Calculated properties

an O vacancy near the interface of monoclinic HfO2(001) on amorphous SiO2, 5.9 Å into the monoclinic HfO2 from interface 2, at a site bonded to 3 Hf by HSE06 (remark: one site in one model; this method missed its lab check) => vertical +1→0 transition level above the VBM of monoclinic HfO2 5.23 eV, E_relax after vertical transition (+1 → 0) 1.05 eV, vertical 0→+1 transition level above the VBM of monoclinic HfO2 3.02 eV, E_relax after vertical transition (0 → +1) 1.16 eV, offset ΔQ of the potential energy minima in the configuration coordinate diagram, +1/0 3.9 amu^½ Å